wurtzite AlN [P63mc], neutral N vacancy, N-rich by DFT-r2SCAN -> energy of formation with atoms fixed at their unrelaxed positions 6.88 eV, change in net magnetic moment 1 Bohr magnetons
wurtzite zinc oxide [P6_3mc], Na_{Zn}-N_{O} pair by DFT-HSE06 (remark: a level of Na_Zn may be missing) -> Eb (energy cost of separating the pair) for EF = Ev + Eg/2 0.36 eV, Eb (energy cost of separating the pair) for n-type limit, EF = Ec -0.78 eV, Eb (energy cost of separating the pair) for neutral defects 1.17 eV